Calculated properties

With r²SCAN, we obtain for SrAu₁₁In [C2/m] (remark: −1.93 eV on another face) an adsorption energy of HCOO by r2SCAN of -2.14 eV.
Calculations on Hf₂Ni₃Si [P6₃/mmc] with r²SCAN (remark: −4.42 eV and −4.19 eV on other faces) yield an adsorption energy of HCOO by r2SCAN of -3.76 eV.